Calculated properties

amorphous InGaZnO4 of low density (4.75 g/cm³), O atom (bonded to 2 Ga and 1 Zn; 2.37 Å from the defect) at interstitial H (charge +1; as a hydroxyl; nearest metals In at 2.8 Å, In at 2.8 Å, Ga at 2.8 Å, In at 2.9 Å and Ga at 2.9 Å) by HSE06 on r2SCAN geometries (remark: such values missed their lab check; a learned potential made the glass) -> quadrupole coupling C_Q of ¹⁷O 5.35 MHz